Simulation summary

crystal	symmetry	theory	VB1–VB2 splitting [eV]
Au7P10I	P-31m	r2SCAN meta-GGA	0.00
Ag2ZnScF7	Imm2	r2SCAN meta-GGA	0.00
C3H5N9	P-1	r2SCAN+rVV10	0.27
3R-AgCoO$_{2}$	-	r2SCAN+U	0.83
C$_{7}$H$_{5}$NO$_{4}$	P$\bar{1}$	r2SCAN+rVV10	0.02
Pb$_{2}$SnCl$_{6}$	P4$_{2}$/mnm	r2SCAN+rVV10	0.00
YSiO$_{2}$N	Cmcm	r2SCAN meta-GGA	0.22
KNF$_{6}$	R$\bar{3}$m	r2SCAN meta-GGA	0.00
CsRbHBr$_{3}$	Cmcm	r2SCAN+rVV10	0.01
TlAg$_{2}$ScF$_{6}$	R$\bar{3}$	r2SCAN meta-GGA	0.00
Mg$_{2}$Al$_{2}$Te$_{5}$	P$\bar{3}$m1	r2SCAN+rVV10	0.00
Li$_{3}$TeS$_{3}$Br	R3m	r2SCAN meta-GGA	0.35
C$_{6}$H$_{5}$IO	P2$_{1}$/c	r2SCAN+rVV10	0.00
CsZnPS$_{4}$	P2$_{1}$/m	r2SCAN+rVV10	0.39
C16H16ClNO2S	P-1	r2SCAN+rVV10	0.01
BaVAsO$_{6}$	P312	r2SCAN meta-GGA	0.20
(CH$_{3}$NH$_{3}$)$_{2}$AgInBr$_{6}$	P$\bar{3}$	r2SCAN+rVV10	0.00
Ca2AlTiSi2O9F	P1	r2SCAN meta-GGA	0.04
TlErSnCl$_{6}$	P312	r2SCAN+rVV10	0.80
CsTlO	C2/m	r2SCAN+rVV10	0.57
ordered SrTe$_{0.75}$Se$_{0.25}$	P2/c	r2SCAN+rVV10	0.00
(NH3OH)Cl	P21/c	r2SCAN+rVV10	0.00
BaPbCr2O8	C2/m	r2SCAN meta-GGA	0.44
ZrSe$_{2}$	P6$_{3}$/mmc	r2SCAN+rVV10	0.02
Na2ZrGeO5	P21/c	r2SCAN meta-GGA	0.00
K$_{3}$GaH$_{6}$	Cmc2$_{1}$	r2SCAN meta-GGA	0.06
Ca$_{3}$H$_{5}$Br	Cmcm	r2SCAN meta-GGA	0.87
CsRbSiOSeS	C2/m	r2SCAN+rVV10	0.00
high-pressure orthorhombic WO$_{2}$	-	r2SCAN+U	0.00
alpha-TeI	P-1	r2SCAN+rVV10	0.09
NaMgSb	P4/nmm	r2SCAN+rVV10	0.00
Ba$_{2}$GeSb$_{4}$S$_{10}$	P4$_{2}$/mbc	r2SCAN+rVV10	0.20